First-principles data

[PBEsol on HSE06 geometries] nitrided SiO₂ on the (0001) and (000-1) faces of 4H-SiC, interstitial H (charge +1; 1.5 Å into the amorphous SiO2 from the interface at the Si face (0001) of 4H-SiC; nearest its centre are H at 0.0 Å, C at 1.1 Å and H at 1.7 Å) in a stack (remark: atoms' shifts narrowly missed their lab check; one small model of the interface; includes a wider rearrangement of the stack; atoms move off their sites): initial-state Si 2p binding-energy shift caused by the defect (one atom 3.2 Å from the defect's centre) = 1.34 eV, initial-state O 1s binding-energy shift caused by the defect (one atom 3.2 Å from the defect's centre) = 0.20 eV, initial-state O 1s binding-energy shift caused by the defect (one atom 3.6 Å from the defect's centre) = 0.28 eV, initial-state O 1s binding-energy shift caused by the defect (one atom 3.7 Å from the defect's centre, the 3rd highest in value of 3 sorts there) = 0.24 eV, initial-state O 1s binding-energy shift caused by the defect (one atom 3.7 Å from the defect's centre, the 2nd highest in value of 3 sorts there) = 0.33 eV, initial-state O 1s binding-energy shift caused by the defect (one atom 3.7 Å from the defect's centre, the highest in value of 3 sorts there) = 0.39 eV